Simulation summary

1. monoclinic TmWO₃(PO₄) in Pm, No. 6: r2SCAN+rVV10 formation energy per atom -2.84 eV atom⁻¹
2. monoclinic Sc₂GaTiO₅ in Cm, No. 8: r2SCAN+U formation energy per atom -3.25 eV atom⁻¹
3. monoclinic Mn₂CrSbS₆ in Cm, No. 8: r2SCAN+rVV10 formation energy per atom -0.79 eV atom⁻¹
4. orthorhombic Mg₂AlNbO₆ in Pna2₁, No. 33: r²SCAN formation energy per atom -3.06 eV atom⁻¹
5. trigonal KSr₂Ti₂OsO₉ in P3̄m1, No. 164: r2SCAN+U formation energy per atom -2.82 eV atom⁻¹
6. hexagonal RbZnSb in P6̄m2, No. 187: r2SCAN+rVV10 formation energy per atom -0.49 eV atom⁻¹
7. monoclinic HfFeCu₂ in P2₁, No. 4: r²SCAN formation energy per atom -0.15 eV atom⁻¹
8. tetragonal MgTiNb₂ in P4/nmm, No. 129: r²SCAN formation energy per atom 0.04 eV atom⁻¹
9. trigonal TaB₆ in P3m1, No. 156: r²SCAN formation energy per atom -0.14 eV atom⁻¹
10. cubic CuMoS₂ in F4̄3m, No. 216: r2SCAN+rVV10 formation energy per atom -0.50 eV atom⁻¹
11. monoclinic InWO₃ in C2/c, No. 15: r²SCAN formation energy per atom -1.83 eV atom⁻¹
12. orthorhombic SrCa₃Ti₃VN₈ in Pmm2, No. 25: r²SCAN formation energy per atom -1.54 eV atom⁻¹
13. orthorhombic LiBa₃RuNb₄O₁₅ in Pmc2₁, No. 26: r²SCAN formation energy per atom -2.84 eV atom⁻¹
14. B2 SrTe: r2SCAN+rVV10 formation energy per atom -1.79 eV atom⁻¹
15. rhombohedral SbAs in R3̄m, No. 166: r2SCAN+D4 formation energy per atom 0.01 eV atom⁻¹
16. monoclinic FeNi₄SbTe₂ in Pc, No. 7: r²SCAN formation energy per atom -0.12 eV atom⁻¹
17. triclinic Pd₂Ir₂S₅ in P1, No. 1: r2SCAN+rVV10 formation energy per atom -0.38 eV atom⁻¹
18. AgTaS3 in Cmcm: r²SCAN formation energy per atom -0.80 eV atom⁻¹
19. orthorhombic NdInVN₃ in Cmcm, No. 63: r²SCAN formation energy per atom -0.66 eV atom⁻¹
20. K4Ag3NiTe4 in P-42m: r²SCAN formation energy per atom -0.65 eV atom⁻¹
21. Sc3AsO6 in P21/c: r2SCAN+rVV10 formation energy per atom -3.23 eV atom⁻¹
22. tetragonal Ca₈Co₃MnGa₄As₄O₁₂ in P4̄2m, No. 111: r²SCAN formation energy per atom -2.08 eV atom⁻¹
23. cubic Tl₂NiF₆ in F4̄3m, No. 216: r²SCAN formation energy per atom -2.05 eV atom⁻¹
24. monoclinic K₃TlSc₂S₆ in C2/m, No. 12: HSE06 formation energy per atom -1.49 eV atom⁻¹